Within r2SCAN ΔSCF on r2SCAN+rVV10 geometries, a surface O atom (bonded to 3 Hf, and to V of the adsorbate; 1.3 Å below the adsorbate-free surface's top heavy atom) beside the adsorbed product of the step O-H* + VOCl3 → O-VOCl2* + HCl on hydroxylated (1̄11) surface of monoclinic HfO₂ with 2.3 terminal and 2.3 bridging OH groups per nm² (coverage = 0.76/nm2) (remark: its lab check passed, but had no case like this; the product may have lower forms) is found to have an O 1s core-level binding energy (CLBE, from the surface's pre-adsorption vacuum level, aligned to one measured peak) of 535.36 eV, an E_B(O 1s) − E_B(substrate O 1s) of 0.16 eV, an initial-state contribution to the O 1s core-level shift relative to the substrate peak of 0.31 eV and an O 1s final-state shift vs. the substrate line of -0.15 eV.

An O atom (bonded to C and Si of the surface) of reacted atomic O (turned into CH3O (with CH3 from the slab, on Si)) on OSiMe3- and OH-terminated amorphous SiO₂ (2.1 and 2.1 per nm², respectively) (coverage = 0.69/nm2) was studied in PBEsol ΔSCF on r2SCAN+rVV10 geometries (remark: its lab check passed, but had no case like this; one small patch, and a learned potential made the glass; the surface is metastable, as it has a lower form; other products may be lower), where its O 1s core-level binding energy (CLBE, from the surface's pre-adsorption vacuum level, aligned to one measured peak) equals 537.02 eV and its E_B(O 1s) − E_B(substrate O 1s) equals -0.52 eV.

A surface O atom (bonded to H and 2 Ti; 1.2 Å below the adsorbate-free surface's top heavy atom) beside intact adsorbed MoF6 on hydroxylated (001) face of anatase-phase TiO₂ bearing 4.7 terminal OH groups per square nanometer (coverage = 0.78/nm2) was studied in HSE06 ΔSCF on r2SCAN+rVV10 geometries (remark: its lab check passed, but had no case like this; the real surface's full reconstruction is left out; at best metastable, as a reacted form is lower), where its O 1s core-level binding energy (CLBE, from the surface's pre-adsorption vacuum level, aligned to one measured peak) equals 537.29 eV and its E_B(O 1s) − E_B(substrate O 1s) equals 1.53 eV.

A surface O atom (bonded to H and Zr, and to Zr of the adsorbate; 0.2 Å above the adsorbate-free surface's top heavy atom) beside intact adsorbed Zr(NMe2)4 on hydroxylated monoclinic ZrO2(-111), with 4.5 bridging OH per nm² (coverage 0.75 per nm²) was studied in r2SCAN ΔSCF on r2SCAN+rVV10 geometries (remark: its lab check passed, but had no case like this; a bond of the surface opens), where its O 1s core-level binding energy (CLBE, from the surface's pre-adsorption vacuum level, aligned to one measured peak) equals 536.28 eV, its E_B(O 1s) − E_B(substrate O 1s) equals 1.62 eV, its initial-state contribution to the O 1s core-level shift relative to the substrate peak equals 0.72 eV and its O 1s final-state shift vs. the substrate line equals 0.90 eV.

A surface O atom (bonded to 2 H and Al; donating 2 H bonds to O; 0.3 Å below the adsorbate-free surface's top heavy atom) beside intact adsorbed acetylacetone (enol) on hydroxylated α-Al2O3(0001), with 5.1 terminal OH and 5.1 bridging OH per nm² (coverage 0.73 per nm²) was studied in PBEsol ΔSCF on r2SCAN+rVV10 geometries (remark: a bond of the surface opens), where its O 1s core-level binding energy (CLBE, from the surface's pre-adsorption vacuum level, aligned to one measured peak) equals 539.05 eV and its E_B(O 1s) − E_B(substrate O 1s) equals 2.54 eV.

Within PBEsol ΔSCF on r2SCAN+rVV10 geometries, a surface O atom (bonded to 2 La, and to Hf of the adsorbate; accepting an H bond from O; 0.1 Å above the adsorbate-free surface's top heavy atom) beside the adsorbed product of the step O-H* + O-Hf(C5H5)(NMe2)2* → (O)2Hf(C5H5)(NMe2)* + HNMe2 (earlier: HfCp(NMe2)3 binds at O-H and loses NMe2 as HNMe2) on hydroxylated hexagonal La2O3(0001), with 10.0 OH per nm² (coverage 0.83 per nm²) (remark: its lab check passed, but had no case like this; one of several forms of this termination; the surface is metastable, as it has a lower form; the product may have lower forms; a little less sure, as it converged slowly) is found to have an O 1s core-level binding energy (CLBE, from the surface's pre-adsorption vacuum level, aligned to one measured peak) of 533.27 eV.

Within PBEsol ΔSCF on r2SCAN+rVV10 geometries, an O atom (bonded to N) of intact adsorbed Co(CO)3(NO) on (111) surface of iridium with 25% of its fcc hollows occupied by oxygen in a 2×2 superstructure (coverage = 0.98/nm2) (remark: its lab check passed, but had no case like this; partly dissociated, with a bond stretched by over 18%; at best metastable, as a reacted form is lower) is found to have a BE(O 1s) relative to the Fermi edge with single-line experimental calibration of 531.23 eV.

An O atom (bonded to 4 Al at 1.78 to 2.16 Å; 5.2 Å into the amorphous Al2O3 from the electrode's outer plane) in a stack of amorphous Al2O3 between TaN(001) electrodes was studied in LAK ΔSCF on r2SCAN geometries (remark: atoms' shifts narrowly missed their lab check; one small model of the interface; the stack has a lower, rebuilt form; the oxide's binding energies are probably too high), where its O 1s CEBE (zero at E_F, scale calibrated to one measured line) equals 533.37 eV.